CdTi3N2 (P63/mmc)
functional: r²SCAN
ΔHf: -1.38 eV/atom

AsCd2Ge2P3 (C2, no. 5)
functional: r²SCAN
optical dielectric constant calculated with r2SCAN: 11.42